Simulation summary

| compound | method | remark | result |
|---|---|---|---|
| non-crystalline 20.8La2O3–37.6HfO2–28.2SiO2–13.4Nb2O5 (mol%) | r2SCAN with HSE06's shift | a learned potential made the glass | calculated Tauc-plot optical bandgap 4.75 eV; optical constant n at 633 nm 1.978 |
| non-crystalline Si70N30 (density 2.607 g/cm³) | r2SCAN with HSE06's shift | a learned potential made the glass; this method failed a lab check: refractive index | optical constant n at 633 nm 3.421 |